β-cobalt aluminide, Si_Al defect, 1-in-16 replacement | r²SCAN | lattice constant a: 2.817 angstrom | mean distance between the dopant and its 8 nearest neighbours: 2.393 angstrom | volume change per atom: -0.658 %